{"formula": "uncovered (111) face of palladium", "case": "surface Pd atom (bonded to 9 Pd, and to O of the adsorbate; 0.1 Å above the adsorbate-free surface's top heavy atom) beside intact adsorbed iPrOH, coverage 0.95 per nm²", "xc": "r2SCAN on r2SCAN+rVV10 geometries", "ground-state Bader charge of Pd [e]": 0.10, "Q_Bader of Pd (final state, incl. core-hole charge) [e]": 0.26}